formula, symmetry, system, functional, remark, result
As2Se3, C2/m, Pt_i, r2SCAN+rVV10 with HSE06 band edges, "a lower state may be missing; spin-orbit coupling matters here, and is left out; less sure for a partly filled d or f shell; this method missed its lab check", (2+/0) CTL above the VBM 0.39 eV; (2+/0) CTL below the CBM 0.67 eV; (0/2−) CTL above the VBM 0.58 eV; (0/2−) CTL below the CBM 0.48 eV
transition state for the gas-phase ligand-exchange reaction SnH2(CH3)2 + AlH3 → SnH3(CH3) + AlH2(CH3), -, singlet-state reaction, ωB97X-D3(BJ), -, bond-forming Al···C distance 2.09 Å; Al–C Mayer bond order (forming bond) 0.67
BN, F-43m, "Be_B-V_N, charge -1, spin 1/2, about Cs symmetry, nucleus: B with 3 N at 1.54 to 1.57 Å, with the most spin", HSE06, -, ¹¹B quadrupolar coupling constant CQ -0.91 MHz; EFG asymmetry (Vxx − Vyy)/Vzz 0.47; N↑ − N↓ in the atom's Voronoi cell 0.514 electrons; net s-electron spin within the atom's projector augmented-wave sphere 0.066 electrons; p contribution to the site's PAW-sphere spin magnetisation 0.280 electrons
interstitial H near the interface of amorphous HfO2 on monolayer WSe2, -, "5.3 Å into the amorphous HfO2 from interface 1, bonded to 1 O at charge +1, bonded to 3 Hf at charge -1", r2SCAN+rVV10, one site in one model; one charge is only metastable; its depth differs with its charge; the same calculation in HSE06 missed its lab check, "E(+1/0) − Ev, 1L-WSe2 2.80 eV"
(0001) face of β-Si3N4 bearing 6.0 NH2 and 6.0 NH per 100 Å², -, "reaction N-SiH(NH2)(NMe2)* + NH3 → N-SiH(NH2)2* + HNMe2 (co-reactant's ligand exchange; following N-H* + SiH(NMe2)3 → N-SiH(NMe2)2* + HNMe2 and then N-SiH(NMe2)2* + NH3 → N-SiH(NH2)(NMe2)* + HNMe2; the grafted Si is bonded to one NH of the surface), simulation cell of area 1.50 nm²", HSE06-D3(BJ)//r2SCAN+rVV10, r2SCAN+rVV10 missed its lab check on barriers, transition-state energy above the adsorbed reactants 1.44 eV; ΔE‡ relative to separated reactants 1.09 eV; backward activation energy from the adsorbed product complex 1.32 eV
zinc-blende GaAs, -, "K_Ga, q = -2, with off-site relaxation of the potassium atom", PBEsol (partly with r2SCAN force constants) + T-matrix, "not checked against measurements; the defect's scattering is probably a little low; a charged defect's resonance can depend on the cell's size; from a small supercell, whose images affect the defect strongly; rough, as an atom is too loosely held to be harmonic", "ν_res, lowest resonant scattering frequency of phonons, sharp or broad, from phase shifts 1.0 THz"
hcp Ru (21-31) twin grain boundary with F solute atoms, -, "substituted for Ru, areal solute concentration 3.21 atoms/nm²", r2SCAN, the solute changed the boundary's structure, nearest-neighbour F–Ru spacing (minimum) 2.10 Å; QTAIM (Bader) atomic charge of the F solute -0.71 e; expansion normal to the boundary relative to the clean boundary -0.15 Å
free-standing (111) slab of monoclinic (P21/c) ZrO2 with 5 cation layers, -, with 3 adsorbed HCl per face in a 49 Å² surface unit cell, r2SCAN+rVV10, not checked against measurements; sensitive to the arrangement of H, "ionisation energy change ΔIE from the bare film (bulk band-edge reference, two-face average) 1.86 eV"
"metal-insulator-metal stack (monoclinic HfO2(001), TaN(001) electrodes)", -, Hf atom (bonded to 5 O at 1.99 to 2.25 Å and 1 Cl at 2.52 Å; bonded to the added Cl; 3.5 Å into the monoclinic HfO2(001) from the electrode's outer plane) at Cl on O's site (2.2 Å into the monoclinic HfO2(001) from the electrode's outer plane) in a stack, PBEsol ΔSCF on r2SCAN geometries, "atoms' shifts narrowly missed their lab check; one small model of the interface; the stack has a lower, rebuilt form; without the defect, a final state screened by an electron from the metal, up to 1 eV under the poorly screened one; a final state screened by an electron from the metal, up to 1 eV under the poorly screened one; the frozen core made Hf's shifts 21% too large in test molecules", "EB(Hf 4f, with defect) − EB(Hf 4f, same atom without defect) -0.04 eV; contribution of initial-state effects to the hafnium 4f XPS shift compared with the same atom without the defect 0.16 eV; final-state relaxation contribution to the Hf 4f BE shift vs. the same atom with no defect -0.20 eV"
amorphous LaAlO3, -, "reaction Al-O + CH3OH → Al-OCH3 + H-O of one molecule with one Al-O bond, at one 1.81 Å bond picked as typical, with the attacked Al bonded to 4 O, and the leaving O to 2 Al and 2 La at angles of 94°, 97° and 158° to the bond", r2SCAN+rVV10, "barely checked against measurements; a learned potential made the glass; other bonds change too; probably about 0.2 eV too low, to judge by coupled cluster on molecules; the search is unsure in glasses with a metal; the attacked bond doesn't fully break", reaction barrier measured from the free molecule and the empty glass 2.96 eV
amorphous indium gallium zinc oxide with an atomic ratio of In:Ga:Zn = 4:1:1, -, "In atom (bonded to 6 O at 2.08 to 2.30 Å), melt-quench model no. 7, without defects", r2SCAN, "such values missed their lab check, which had only other elements; a learned potential made the glass", indium-115 quadrupolar coupling C_Q 136 MHz; electric-field-gradient (EFG) asymmetry η 0.16
O_i near the o-HfO2(100)/a-SiO2 interface, -, "4.8 Å into the amorphous SiO2 from interface 1, bonded to 2 Si at charge 0, bonded to 2 Si at charge -2, Fermi level at the VBM of orthorhombic HfO2, against O2 molecules", r2SCAN, one site in one model; the defect moves or rebonds away from this site; its depth differs with its charge; not checked against measurements, formation energy (q = -1) 3.99 eV; formation energy (q = -2) 5.76 eV